Computed values

Q: What does transition-state theory on rev-vdW-DF2//r²SCAN+rVV10 give for the reaction [C4H10O3Si]H* + MoCl5 → [C4H10O3Si]MoCl4* + HCl at a full inhibitor layer of butyltrihydroxysilane (bound by Si(nBu)(OH)3 → SiC4H11O3* + ½ H2; 5.6 per nm²), less one molecule per cell, on clean TiN(100) (surface cell area 1.78 nm², p = 10 Pa) (remark: not checked against measurements; the adsorbed precursor is ionized, so this holds only at about one per cell; with estimated vibrations)?
A: The Arrhenius activation energy for reaction from the adsorbed state (400 °C) is 1.91 eV and the log10 of the forward rate constant from the adsorbed state (s⁻¹) at 400 °C is -3.5.

Task: estimate the transition-state theory on r²SCAN+rVV10 result for the reaction O-H* + Mo(NtBu)2(NMe2)2 → O-Mo(NtBu)2(NMe2)* + HNMe2 (Mo(NtBu)2(NMe2)2 = bis(tert-butylimido)bis(dimethylamido)molybdenum) at a full inhibitor layer of bis(dimethylamino)dimethylsilane (bound by SiMe2(NMe2)2 + H* → SiC4H12N* + C2H7N; 1.8 per nm²) on amorphous Al2O3 with 7.2 OH per nm² (1.11 nm² cell, gas at 10 Pa) (remark: not checked against measurements; an unconfirmed saddle; crowded by its periodic images; one patch of a glass that a learned potential made; the slab has a lower form; with estimated vibrations).
Answer: Arrhenius activation energy for reaction from the adsorbed state (250 °C) 1.14 eV, log10 of the attempt frequency for reaction from the adsorbed state in s⁻¹ at 250 °C 9.5 and log10 of the forward rate constant from the adsorbed state (s⁻¹) at 250 °C -1.5

Q: What does transition-state theory on optB88-vdW//r²SCAN+rVV10 give for the reaction O-H* + MoO2Cl2 → O-MoO2Cl* + HCl at a full inhibitor layer of benzotriazole (bound by benzotriazole + OH* → C6H4N3* + H2O; 2.1 per nm²) on amorphous SiO2 with 4.1 OH per nm² (1.45 nm² cell, gas at 10 Pa) (remark: not checked against measurements; one patch of a glass that a learned potential made; the slab has a lower form; with estimated vibrations)?
A: The Arrhenius activation energy for reaction from the adsorbed state (400 °C) is 1.36 eV, the log10 of the forward rate constant from the adsorbed state (s⁻¹) at 400 °C is 3.1, the log10(k_rev/s⁻¹) at 400 °C is 9.9, the Arrhenius desorption energy E_des of the gaseous product, T = 400 °C is 0.47 eV, the log10 of the desorption rate constant of the gaseous product in s⁻¹ at 400 °C is 11.6 and the log10 of the reaction probability at 400 °C is -5.7.

Q: What does transition-state theory on r²SCAN+rVV10 give for the reaction toluidine → C7H8N* + H* (by C-H scission; toluidine = p-toluidine) on clean (110) surface of molybdenum (surface cell area 1.12 nm², p = 10 Pa) (remark: this method missed its lab check on sticking probabilities)?
A: The Arrhenius activation energy for reaction from the adsorbed state (250 °C) is 0.34 eV, the log10 of the attempt frequency for reaction from the adsorbed state in s⁻¹ at 250 °C is 12.6, the log10 of the forward rate constant from the adsorbed state (s⁻¹) at 250 °C is 9.4, the log10(k_rev/s⁻¹) at 250 °C is 0.9 and the log10 of the reaction probability at 250 °C is 0.0.

Q: What does transition-state theory on HSE06-D3(BJ)//r²SCAN+rVV10 give for the reaction [C6H6N]* + Hf(MeCp)2Me2 → Me* + [C6H6N]Hf(MeCp)2Me (Hf(MeCp)2Me2 = dimethylbis(methylcyclopentadienyl)hafnium) at a full inhibitor layer of aniline (bound by aniline + OH* → C6H6N* + H2O; 4.2 per nm²) on a-HfO2 with an OH site density of 6.7 sites/nm² (surface cell area 1.19 nm², p = 10 Pa) (remark: not checked against measurements; a higher saddle may lie on the way; crowded by its periodic images; from a constrained structure, not a true saddle; one patch of a glass that a learned potential made; with estimated vibrations)?
A: The Arrhenius activation energy for reaction from the adsorbed state (250 °C) is 2.26 eV and the log10 of the forward rate constant from the adsorbed state (s⁻¹) at 250 °C is -10.5.

Task: estimate the transition-state theory on rev-vdW-DF2//r²SCAN+rVV10 result for the reaction HfCl4 → HfCl3* + Cl* at a full inhibitor layer of aniline (bound by aniline → C6H6N* + ½ H2; 1.9 per nm²) on clean (0001) surface of ruthenium (surface cell area 1.57 nm², p = 10 Pa) (remark: not checked against measurements; with estimated vibrations).
Answer: Arrhenius activation energy for reaction from the adsorbed state (250 °C) 0.05 eV, log10 of the forward rate constant from the adsorbed state (s⁻¹) at 250 °C 12.6, log10(k_rev/s⁻¹) at 250 °C 10.3 and log10 of the one-way (forward) rate per site in s⁻¹ at 250 °C, with no reverse reaction 4.1

Q: What does transition-state theory on r²SCAN+rVV10 give for the reaction NH2* + triazole → C2H2N3* + NH3 (triazole = 1,2,4-triazole) on amorphous Si3N4 with 4.3×10¹⁴ cm⁻² NH2 and 4.3×10¹⁴ cm⁻² NH (surface cell area 1.16 nm², p = 10 Pa) (remark: this method missed its lab check on sticking probabilities; a lower path may exist; its edge-sharing tetrahedra may be unusually reactive; one patch of a glass that a learned potential made; the slab has a lower form)?
A: The Arrhenius activation energy for reaction from the adsorbed state (250 °C) is 1.42 eV, the log10 of the attempt frequency for reaction from the adsorbed state in s⁻¹ at 250 °C is 12.4, the log10 of the forward rate constant from the adsorbed state (s⁻¹) at 250 °C is -1.3, the log10(k_rev/s⁻¹) at 250 °C is 0.4 and the log10 of the reaction probability at 250 °C is -9.0.

Task: estimate the transition-state theory on r²SCAN+rVV10 result for the reaction Hf(MeCp)2Me(OMe) → C14H19HfO* + H* (by C-H scission; Hf(MeCp)2Me(OMe) = methoxo(methyl)bis(methylcyclopentadienyl)hafnium) at a full inhibitor layer of acetic acid (bound by AcOH → C2H3O2* + ½ H2; 7.4 per nm²) on clean (110) surface of tungsten (surface cell area 1.48 nm², p = 10 Pa) (remark: not checked against measurements; from a constrained structure, not a true saddle; the inhibitors move aside, over an unknown barrier; with estimated vibrations).
Answer: Arrhenius activation energy for reaction from the adsorbed state (250 °C) 4.52 eV, log10 of the attempt frequency for reaction from the adsorbed state in s⁻¹ at 250 °C 10.7, log10 of the forward rate constant from the adsorbed state (s⁻¹) at 250 °C -32.8 and log10 of the reaction probability at 250 °C -46.4